silver cadmium gallium sulfide AgCd2GaS4 (space group #121), (100) slab, 8.6 Å thick film
functional: HSE12
calculated minimum vertical band gap: 2.808 eV
measured: bulk AgCd2GaS4 (orthorhombic, Pmn21): optical gap 2.15 eV (300 K)